Computed values

At the r2SCAN+rVV10 level, a surface Hf atom (bonded to 6 O, and to Br of the adsorbate; 1.8 Å below the adsorbate-free surface's top heavy atom) beside the adsorbed product of the step O-H* + O-HfBr3* → (O)2HfBr2* + HBr (earlier: HfBr4 binds at O-H and loses Br as HBr) on hydroxyl-covered monoclinic HfO2(-111) with OH densities of 2.3 nm⁻² (terminal) and 2.3 nm⁻² (bridging) (coverage 0.76 per nm²) (remark: the product may have lower forms) shows a length of the shortest hafnium–oxygen bond of 2.03 Å, a longest Hf–O bond of 2.27 Å and a r(Hf_surf–Br_ads) of 2.93 Å.